Simulation summary

Task: estimate the PBE0-D3(BJ)//ωB97X-D3(BJ) result for the gas-phase conversion of MoO₂Cl₂ to MoO₂(SiCl₃)Cl via silylation by SiHCl₃ with release of HCl (remark: not checked against measurements; a species has a lower, rearranged form).
Answer: reaction enthalpy at 298 K 109.2 kJ/mol

Task: estimate the optB88-vdW//PBE0-D3(BJ) result for the gas-phase reaction cyclo[C(CH3)CH2CH2CH2CH2CH] → cyclo[C(CH3)CHCH2CH2CHCH] + H2 (remark: not checked against measurements).
Answer: reaction enthalpy at 298 K 97.6 kJ/mol

Q: What does CCSD(T)//PBE0-D3(BJ) give for the gas-phase reaction CH3CH2I → C2H5 + I?
A: The reaction enthalpy at 298 K is 231.8 kJ/mol.

Task: estimate the PBE0-D3(BJ) result for the gas-phase reaction GaH2(OMe) → GaH3 + HCHO (remark: not checked against measurements).
Answer: reaction enthalpy at 298 K 157.9 kJ/mol and reaction entropy at 298 K and 1 bar 134 J/(mol K)

Q: What does ωB97M(2)//PBE0-D3(BJ) give for the gas-phase reaction MoO2Br2 + SiH4 → MoO2HBr + SiH3Br (remark: not checked against measurements)?
A: The reaction enthalpy at 298 K is 62.3 kJ/mol.

Q: What does r²SCAN-D4//PBE0-D3(BJ) give for the gas-phase reaction Mo(OMe)5 → MoH(OMe)4 + HCHO (remark: not checked against measurements)?
A: The reaction enthalpy at 298 K is 209.0 kJ/mol.

Task: estimate the ωB97M-V//PBE0-D3(BJ) result for the gas-phase reaction Ir(EtCp)(CO)2 + H2 → IrH(CO)2 + EtCpH (remark: not checked against measurements).
Answer: reaction enthalpy at 298 K 212.7 kJ/mol, Gibbs energy of reaction at 298 K and 1 bar 191 kJ/mol, Gibbs energy of reaction at 500 K and 1 bar 175 kJ/mol and Gibbs energy of reaction at 700 K and 1 bar 161 kJ/mol

Task: estimate the PBE0-D3(BJ) result for the gas-phase reaction WO2Br → WO2 + Br (remark: not checked against measurements).
Answer: reaction enthalpy at 298 K 410.5 kJ/mol and reaction entropy at 298 K and 1 bar 109 J/(mol K)